- monoclinic Rh3Ir7 in No. 12, (010)-oriented surface, t_film = 7.6 Å: HSE calculated band gap 0.00 eV
- cubic GaZnPdRh in No. 216, (110)-oriented surface, t_film = 8.5 Å: HSE calculated band gap 0.00 eV
- cubic TaGe in No. 198, (001)-oriented surface, t_film = 10.2 Å: HSE calculated band gap 0.00 eV
- hexagonal Ti2NSb in No. 194, (10-10)-oriented surface, t_film = 13.9 Å: r²SCAN calculated band gap 0.00 eV